With DD-PBE0 on HSE06 geometries, we obtain for C on N's site next to Ti on Al's site in wurtzite AlN (P63mc) (charge -1, spin 1/2, about Cs symmetry, nucleus: Al with 4 N at 1.87 to 1.90 Å, 3.03 Å from the atom with the most spin, mean of 2 alike) (remark: the isotropic part lacks core polarization) an isotropic ²⁷Al HFCC of 16.6 MHz and a b(²⁷Al) = (A_∥ − A_iso)/2 of 0.83 MHz.